Computed values

compound  space group  case  functional  remark  result
amorphous In-Ga mixed oxide with a molar In-to-Ga ratio of 1:1  -  In atom (bonded to 6 O; 2.74 Å from the defect) at an O vacancy (charge +2; the missing O was bonded to 3 In and 1 Ga; nearest metals Ga at 2.0 Å, In at 2.3 Å, In at 2.5 Å, In at 2.7 Å and In at 3.3 Å)  HSE06 on r2SCAN geometries  such values missed their lab check, which had only other elements; a learned potential made the glass; the sign means little, as η is near 1  quadrupole coupling C_Q of ¹¹⁵In -165 MHz
Cu(P(CH3)3)Cp adsorbed on Cu(111)  -  -  RPBE//rev-vdW-DF2  the same calculation in rev-vdW-DF2 missed its lab check  formation energy (against Cu(P(CH3)3)Cp(g)) 0.31 eV; formation energy (against Cu(s), CH4(g), PH3(g) and H2(g)) 8.90 eV
the reaction Ru(C6H6)(chd)* + O* → Ru(chd)* + cyclo[CH(O)CHCHCHCHCH]* on Ru(10-15)  -  chd: 1,3-cyclohexadiene  harmonic transition-state theory on r2SCAN+rVV10//rev-vdW-DF2  the same calculation in rev-vdW-DF2 missed its lab check on barriers; an earlier saddle may be higher  log10 of the forward rate constant in s⁻¹ (200 °C, per site at unit coverages) -13.4; log10 of the forward rate constant in s⁻¹ (300 °C, per site at unit coverages) -8.7; log10 of the forward rate constant in s⁻¹ (400 °C, per site at unit coverages) -5.5; log10 of the backward rate constant in s⁻¹ (300 °C, per site at unit coverages) -12.7
pristine p(2×2)-reconstructed Ge(100) with buckled dimers  -  surface Ge atom (bonded to 4 Ge, and to Hf of the adsorbate; 1.7 Å below the adsorbate-free surface's top heavy atom) beside the adsorbed product of the step HfCl4 → HfCl3* + Cl*, coverage 0.78 per nm²  HSE06 ΔSCF on r2SCAN+rVV10 geometries  its lab check passed, but had no case like this; a 3p hole stands in for the 3d one; the product may have lower forms  core-level Ge 3d5/2 binding energy (from the vacuum level of the adsorbate-free surface, calibrated to one measured line) 33.85 eV; core-level Ge 3d5/2 binding-energy shift (relative to the substrate's own line) 0.03 eV
pristine TiN(100)  -  reaction MoOCl4 → MoOCl3* + Cl* at a full inhibitor layer of aniline (bound by aniline → C6H6N* + ½ H2; 4.5 per nm²), less one molecule per cell,, 1.78 nm² cell, gas at 10 Pa  transition-state theory on r2SCAN+rVV10  not checked against measurements; with estimated vibrations  Arrhenius activation energy of the reaction from the adsorbed state (400 °C) 0.62 eV; log10 of the prefactor of the reaction from the adsorbed state in s⁻¹ (400 °C) 13.2; log10 of the rate constant of the reaction from the adsorbed state in s⁻¹ (400 °C) 8.6; log10 of the reverse rate constant in s⁻¹ (400 °C) 12.1; log10 of the forward rate per site in s⁻¹, ignoring the reverse reaction (400 °C) 4.1
amorphous In-Ga mixed oxide with a molar In-to-Ga ratio of 1:5  -  O atom (bonded to 1 In and 2 Ga; 2.61 Å from the defect) at an O vacancy (charge 0; the missing O was bonded to 3 Ga; nearest metals Ga at 1.5 Å, Ga at 1.8 Å, Ga at 2.1 Å, Ga at 3.2 Å and Ga at 3.5 Å)  HSE06 on r2SCAN geometries  such values missed their lab check; a learned potential made the glass  quadrupole coupling C_Q of ¹⁷O 5.24 MHz
α-cristobalite SiO2(101) with 4.9 single silanols per nm²  -  N atom (bonded to 3 C and Al) of intact adsorbed AlH3(NEtMe2), coverage 0.61 per nm²  PBEsol ΔSCF on r2SCAN+rVV10 geometries  not checked against measurements  core-level N 1s binding-energy shift (relative to N bonded to 3 C and Al in gaseous AlH3(NEtMe2)) -0.52 eV
interstitial F at the coincidence interface of Al-terminated θ-CuAl2(001) with TiN(001)  -  one solute atom per 0.72 nm², matched at 1:4 surface cells, rotated by 0°, TiN strained by 0.3% and 0.3%  DFT (PBEsol)  not checked against measurements; an idealized interface, with no sites tried inside the TiN  segregation energy from an interstitial site in bulk CuAl2 (negative if bound) (most stable site) -0.82 eV
AlN(0001), with NH2 on three in four of the top Al atoms and NH3 on the rest, carrying the product of N-H* + MoOCl4 → N-MoOCl3* + HCl  -  reaction MoOCl3* + H2 → MoHCl3(OH)*, 1.00 nm² cell  optB88-vdW//r2SCAN+rVV10  not checked against measurements; the polar slab has an unscreened field; the precursor's own reaction is doubtful; the reference surface relaxed to a lower form  activation barrier (from the adsorbed state) 2.06 eV; transition-state energy (relative to the separated reactants) 1.97 eV; reaction energy (from the separated reactants to the adsorbed products) 0.71 eV
monoclinic HfO2  P21/c  interstitial B, charge -2, spin 1/2, about C1 symmetry, nucleus: Hf with 7 O at 2.12 to 2.34 Å and 1 B at 2.26 Å, 2.26 Å from the atom with the most spin  r2SCAN on HSE06 geometries  hardly checked against measurements for such a metal; this charge is never the stable one; the orbital term is left out, and may be large; the isotropic part lacks core polarization  isotropic ¹⁷⁷Hf hyperfine coupling a 11.0 MHz; axial ¹⁷⁷Hf hyperfine coupling b (A∥ = a + 2b) 2.62 MHz
gaseous Ba(OH)2  -  name: dihydroxobarium  ωB97M-V without VV10//ωB97X-D3(BJ)  not checked against measurements  mean static electronic polarizability 6.76 Å³
disilicon dinitride oxide (Si2N2O)  Cmc21  pair made of a F atom occupying an O lattice site and a N-on-O antisite defect, charge 0, Cs symmetry, local vibrational mode: the highest of 2, an asymmetric Si-N-Si stretch  DFT (r2SCAN)  its lab check passed, but had no case like this  harmonic wavenumber 1326 cm-1; harmonic wavenumber (¹⁵N in place of ¹⁴N at the defect's N) 1292 cm-1
one Mo atom on free-standing pristine monolayer 1T-PtS2  -  -  HSE06+rVV10 on r2SCAN+rVV10 geometries  the same calculation in r2SCAN+rVV10 missed its lab check  binding energy (at its deepest site, against the free atom, positive if bound) 3.81 eV; energy relative to the free atom (at the transition state for passing through) -1.48 eV
4H-SiC  P63mc  B on Si's site next to a vacancy of C, 4H polytype, charge +1, on the C site with 4 Si at 1.88 to 1.90 Å and the Si site with 4 C at 1.89 to 1.90 Å  DFT (r2SCAN)  such values missed their lab check  initial-state C 1s binding-energy shift from the perfect crystal (mean over 3 atoms 2.1 Å from the defect's centre) 0.51 eV; initial-state C 1s binding-energy shift from the perfect crystal (mean over 6 atoms 3.3 Å from the defect's centre) 0.66 eV
gaseous SnHMe  -  name: hydrido(methyl)tin  ωB97M-V without VV10//ωB97X-D3(BJ)  not checked against measurements  mean static electronic polarizability 9.21 Å³
Si(100)-(2×1) surface with all dimers doubly occupied by F (one per dimer atom)  -  one impact of a neutral 25 eV Ar atom, incident along the normal, aimed at a point 0.1 Å from the highest Si atom, on a line that passes 0.59 Å from F 1.5 Å above the top and 0.10 Å from Si at the top, slab at 0 K, depths below the host's highest atom, negative above it  r2SCAN molecular dynamics  one trajectory, not a mean  kinetic energy of the projectile (at 1.2 fs) 25.01 eV; kinetic energy of the projectile (at 7.1 fs) 24.88 eV; kinetic energy of the projectile (at 13.1 fs) 23.14 eV; kinetic energy of the projectile (at 19.7 fs) 13.80 eV; kinetic energy of the projectile (at 21.3 fs) 11.20 eV; kinetic energy of the projectile (at 30.3 fs) 6.31 eV
gaseous WF  -  name: tungsten monofluoride  ωB97M-V//ωB97X-D3(BJ)  -  electronic energy of the quartet relative to the sextet 0.24 eV
an O vacancy with added N near the interface of amorphous Al2O3 on amorphous InGa3Zn2O8  -  5.2 Å into the amorphous Al2O3 from interface 1  HISS  one site in one model; a lower structure may be missing; not checked against measurements  binding energy (positive if bound) relative to a free N atom (charge +2 before and after) 2.25 eV; binding energy (positive if bound) relative to a free N atom (Fermi level at the VBM of amorphous InGa3Zn2O8) 4.41 eV; binding energy (positive if bound) relative to a free N atom (Fermi level at mid-gap of amorphous InGa3Zn2O8) 2.50 eV; binding energy (positive if bound) relative to a free N atom (Fermi level at the CBM of amorphous InGa3Zn2O8) 6.17 eV
the reaction CHNH2* → CNH2* + H* on Al/Ir-terminated IrAl(110)  -  -  optB88-vdW//rev-vdW-DF2  the same calculation in rev-vdW-DF2 missed its lab check  activation barrier from the adsorbed reactant 1.03 eV
the reaction 11 Al3Ti(s) + Ti(CH3CH(CH3)O)4(g) → 4/3 Al2O3(s) + 12 TiC(s) + 91/3 Al(s) + 14 H2(g)  -  -  r2SCAN+rVV10//rev-vdW-DF2  this method missed its lab check, putting depositions too far uphill  electronic reaction energy -8.82 eV; reaction free energy with each gas at 1 bar (200 °C) -19.31 eV; reaction free energy with each gas at 1 bar (300 °C) -20.80 eV; reaction free energy with each gas at 1 bar (400 °C) -22.31 eV
an O vacancy holding one H in amorphous In-Ga-Zn oxide (In:Ga:Zn = 4:1:1)  -  15 sampled sites that can trap electrons, Fermi level at the conduction band minimum  HSE06 (relaxed in HSE06)  a learned potential made the glass; not checked against measurements  share of sites whose stable charge is +1 100 %
InGaZnO4  P2/m  Co on Ga's site, Ga and Zn ordered in rows, charge +1, spin 3/2, about Cs symmetry, nucleus: O with 1 Co at 1.84 Å and 3 In at 2.31 to 2.32 Å, 1.84 Å from the atom with the most spin  r2SCAN on HSE06 geometries  the ground state is unsure; in a test radical the isotropic part was over 25% off the all-electron value  isotropic ¹⁷O hyperfine coupling a -5.04 MHz; axial ¹⁷O hyperfine coupling b (A∥ = a + 2b) 5.26 MHz
the reaction CH2C(O)O* + O* → CHC(O)O* + OH* on Mo(110)  -  -  harmonic transition-state theory on rev-vdW-DF2  this method missed its lab check on barriers  log10 of the forward rate constant in s⁻¹ (200 °C, per site at unit coverages) -2.9; log10 of the forward rate constant in s⁻¹ (300 °C, per site at unit coverages) -0.1; log10 of the forward rate constant in s⁻¹ (400 °C, per site at unit coverages) 1.8; log10 of the backward rate constant in s⁻¹ (300 °C, per site at unit coverages) 8.8
gas-phase dissociative ionization e⁻ + InMe(OAc) → InMe⁺ + OAc + 2 e⁻  -  -  B2GP-PLYP-D3(BJ)//ωB97X-D3(BJ)  not checked against measurements  thermochemical threshold energy at 0 K 10.17 eV
the aqueous half-reaction [MoOF3(OH)(H2O)] + e⁻ ⇌ [MoOF3(OH)(H2O)]⁻  -  -  ωB97M-V/C-PCM//B3LYP-D4 with no outer waters and a literature proton hydration energy  the same calculation in ωB97M-V/SMD missed its lab check  standard reduction potential vs SHE 0.94 V
amorphous TiO2 with 4.1 OH per nm²  -  (1,3-cyclohexadiene)(p-cymene)ruthenium adsorbed, 1.46 nm² cell  transition-state theory on optB88-vdW//r2SCAN+rVV10  not checked against measurements; one patch of a glass that a learned potential made  Arrhenius activation energy of molecular desorption (250 °C) 1.43 eV; log10 of the rate constant of molecular desorption in s⁻¹ (150 °C) 1.6; log10 of the rate constant of molecular desorption in s⁻¹ (250 °C) 4.8; log10 of the rate constant of molecular desorption in s⁻¹ (350 °C) 7.0; log10 of the rate constant of molecular desorption in s⁻¹ (450 °C) 8.6
gas-phase dissociative electron attachment e⁻ + RuMe(CO) → Ru(CO) + CH3⁻  -  -  CCSD(T)//ωB97X-D3(BJ)  not checked against measurements; some of this molecule's thresholds have a large triples correction  thermochemical threshold energy at 0 K 2.33 eV
wurtzite AlN with 33.3% Lu on the cation sublattice  -  (0001) film at +2% biaxial strain, one quasi-random Al32Lu16N48 cell, single domain  r2SCAN+rVV10  -  clamped-ion piezoelectric constant e33 -0.35 C/m²; internal-strain part of the piezoelectric constant e33 3.04 C/m²; clamped-ion elastic constant C33 349 GPa
amorphous In-Zn mixed oxide with a molar In-to-Zn ratio of 1:3  -  O atom (bonded to 1 In and 3 Zn; 2.57 Å from the defect) at interstitial H (charge +1; as a hydroxyl; nearest metals Zn at 2.5 Å, Zn at 2.5 Å, Zn at 2.6 Å, Zn at 2.6 Å and Zn at 2.6 Å)  HSE06 on r2SCAN geometries  such values missed their lab check; a learned potential made the glass; includes a lasting rearrangement of the glass  quadrupole coupling C_Q of ¹⁷O 2.82 MHz
amorphous In-Ga-Zn-O (In:Ga:Zn = 3:1:1)  -  Zn atom (bonded to 4 O; 3.64 Å from the defect) at an O vacancy holding one H (charge +1; as H on metal; the missing O was bonded to 2 In and 1 Zn; nearest metals In at 1.9 Å, In at 2.2 Å, Zn at 3.0 Å, Ga at 3.2 Å and In at 3.7 Å)  LAK on r2SCAN geometries  such values missed their lab check; a learned potential made the glass; includes a lasting rearrangement of the glass; the sign means little, as η is near 1  quadrupole coupling C_Q of ⁶⁷Zn 20.9 MHz
amorphous In-Ga-Zn-O (In:Ga:Zn = 1:3:2)  -  O atom (bonded to 1 Ga and 2 Zn; 3.82 Å from the defect) at an O vacancy holding one H (charge +1; as H on metal; the missing O was bonded to 1 In, 1 Ga and 2 Zn; nearest metals Ga at 1.7 Å, Zn at 2.1 Å, Zn at 2.3 Å, In at 2.8 Å and Ga at 3.5 Å)  HSE06 on r2SCAN geometries  such values missed their lab check; a learned potential made the glass  quadrupole coupling C_Q of ¹⁷O 5.24 MHz
wurtzite Al0.75Sc0.25N doped with Ca on 18.8% of cation sites and charge-compensated by vacancies on 6.25% of the N sites  -  stress-free, one quasi-random Al27Sc12Ca9N45 cell, single domain  DFT (r2SCAN)  the same calculation in r2SCAN+rVV10 missed its lab check  piezoelectric constant d33 37.0 pm/V; piezoelectric constant d31 -13.9 pm/V; piezoelectric constant d15 -2.2 pm/V; piezoelectric constant d33,f of a clamped film (along c) 17.25 pm/V